DFT results

## fcc copper(111) electrodes sandwiching roughly 5 Å of melt-quenched TaN, the lowest in energy of 3 small samples, listed from the bottom up, close-packed rows parallel, the two leads aligned
r²SCAN results
remark: a learned potential made the glass; the film has reacted with the leads
net Bader charge per area of the lower Cu: -2.6 e/nm²
net Bader charge per area of the TaN: 2.5 e/nm²
net Bader charge per area of the upper Cu: 0.1 e/nm²